Simulation summary

We ran PBEsol on the band of the Si-O stretch of OH bonded to Si (mixed with the motion of the slab's own bonds; bend of OH bonded to Si; the higher in wavenumber of 2 such; 7 modes per cell) at the reacting site before the step Zr-O-H* + HfCl4 → Zr-O-HfCl3* + HCl (earlier: ZrCl4 binds at O-H and loses Cl as HCl, then H2O replaces the grafted group's Cl with OH, releasing HCl (three times)) on SiO2(101) (α-cristobalite, 4.9 single silanols/nm²) (1.6 nm² cell) (remark: not checked against measurements; rough, from few k-points) and found that its total in-plane IR intensity per cell (both components added) is 540 km/mol.